| Formula | Symmetry | Functional | Result |
|---|---|---|---|
| PtMn2N | P63/mmc | r2SCAN | E_form -0.6 eV per atom |
| Ni7S16 | R-3 | r2SCAN | mean atomic volume 16 Å³/atom |